First-principles data

* a-InGaZnO$_4$ (cooling rate 270 K/ps), O atom (bonded to 3 In and 1 Zn; 3.61 Å from the defect) at interstitial H (charge +1; as a hydroxyl; nearest metals Zn at 2.5 Å, Ga at 2.6 Å, In at 2.6 Å, Zn at 2.9 Å and In at 3.1 Å): r²SCAN (remark: not checked against measurements; a learned potential made the glass; without the cell's charged background, about 0.2 eV higher per unit of positive charge; with the core hole its sign may differ) initial-state O 1s core-level binding energy shift relative to the O average in the defect-free film 0.10 eV, ΔE$_B$(O 1s, initial state) with respect to the same site in the defect-free cell 0.08 eV